Calculated properties

[r2SCAN meta-GGA] tetragonal CsK3Cl2I2 (#139) (remark: doubtful: the cell and its end members may not have kept one structure): alloy formation enthalpy from the P4/mmm parent compounds K2ClI and Cs2ClI = 5.472 meV/atom